HfPt₃Si₄ (Pm, monoclinic) by PBE → mean atomic volume 16 Å^3/atom
2H-WTe2 (P63/mmc) by rVV10 → mean distance to the closest neighbouring atom 2.768 Å, a 3.597 Å, cell length c 14.26 Å, mean bond length between the Te site and its 3 nearest neighbours 2.768 Å
Cd₆S₃Se₂Te (P4/mmm, tetragonal), pressure: 2 GPa by LDA → computed bandgap 0.0 eV
LaInSb (I41md) by r2SCAN → near-Fermi-level density of states (DOS, window half-width ≈ 0.2 eV) 0.381 states/eV per atom
BaSrTi2O6 (R3m) by PBE → mean atomic volume 13 Å^3/atom
BiIn₃O₆ (R3, rhombohedral) by PBEsol → mean atomic volume 14 Å^3/atom
Au₂B₃ (P6₃/mmc, hexagonal) by PBE (remark: doubtful) → near-Fermi-level density of states (DOS, window half-width ≈ 0.2 eV) 0.305 states/eV per atom
GaIn₃N₄ (P-43m, cubic), biaxial ε∥ = +3.6%, (110) plane by LDA → computed bandgap 0.0 eV